DFT results

Ga₃Al₂P₂As₃ (space group Imm2) was studied in HSE06@PBE, where its calculated smallest direct gap equals 2.025 eV.